Computed values

r2SCAN, intrinsic part, bands filled at 300 K run on Pt7Al3O6 in No. 164 finished: SHC for spin along the spin-current direction (r2SCAN) = 650 ħ/e S/cm, r2SCAN SHC = 569 ħ/e S/cm
r2SCAN+U with independent particles and r2SCAN+U's gap, where absorption reaches 1 per μm run on LuCuO3 in Pbcm (remark: by direct transitions alone, 0.57 eV above the indirect gap) finished: photon energy at which the absorption coefficient reaches 1 μm⁻¹ = 1.57 eV
r2SCAN with independent particles and HSE06's gap run on PtGaIrSiS2 in No. 4, gap: own, wavelength: 248, thickness: 500 finished: spread of the absorption onset energy E_onset between polarisations = 0.13 eV, α(248 nm) = 120.48 per μm, theoretical maximum solar cell efficiency for a film 500 nm thick = 27.1 %, independent-particle electronic dielectric constant = 13.46
r2SCAN+rVV10 run on Sr2AuO3 in No. 63 finished: formation energy from the elements = -2.2 eV per atom
HSE06 run on Cs4TlPb2BiO6 in No. 4 finished: calculated VBM–CBM gap = 2.1 eV
r²SCAN run on Cu2GaO4 in No. 166 finished: formation energy from the elements = -1.0 eV per atom
r²SCAN run on SrNd2B15H2 in P4/mmm (remark: 4f levels left out) finished: calculated VBM–CBM gap = 0.0 eV
AMSET without the carriers' screening of phonons (r2SCAN's bands fitted to HSE06's, with spin-orbit coupling) run on KPb4LaSe6 in No. 141, temperature: 600, bands: hse06, carriers: holes, doping: 19 finished: AMSET thermopower at 600 K for 10¹⁹ cm⁻³ hole doping = 332 μV K⁻¹, peak thermoelectric power factor (PF) for holes calculated with AMSET at 600 K = 9.2 μW/(cm K²), maximum p-type power factor along the best axis at 600 K from AMSET = 13.7 μW/(cm K²), ratio of the maximum p-type power factor along the best axis to the worst-axis power factor at the same carrier concentration (AMSET, 600 K) = 77.0, ZT_max (p-type, T = 600 K, κ_ph assumed) = 0.41
r2SCAN, of the electrons alone, at long wavelengths run on MgTe in No. 181 finished: birefringence magnitude = 0.092, optical index n = 2.515
r2SCAN with the gap of HSE06, with independent particles run on AgSn2P3 in Cmc21 finished: extinction coefficient k of the film at 365 nm = 1.86, film refractive index at 365 nm = 3.48
r²SCAN run on MgNiTe in No. 216 finished: crystallographic density D_x = 6.29 g/cm³, energy above the convex hull of competing phases = 217 meV atom⁻¹, E_coh = 3.37 eV per atom, density of states at the Fermi energy = 0.01 per eV per atom
Meep, on r2SCAN run on TaCo4Ga3 in No. 123 finished: dense-line contrast of the mask = 94.8 %, reticle-induced offset in best focus between two pitches = 6.4 nm
r²SCAN run on Co4Mn19S14 in No. 115 finished: formation energy from the elements = -0.8 eV per atom
r²SCAN run on Be2Ga2O5 in No. 46, (211) facet finished: surface energy = 1.1 J/m²
r²SCAN run on MgTi4N4 in No. 87 finished: crystallographic density D_x = 4.70 g/cm³, energy above the convex hull of competing phases = 89 meV atom⁻¹, E_coh = 6.04 eV per atom, density of states at the Fermi energy = 0.32 per eV per atom
HSE06 run on Tl2BiSc5Te10 in No. 12 finished: net spin moment = 0.0 μB per atom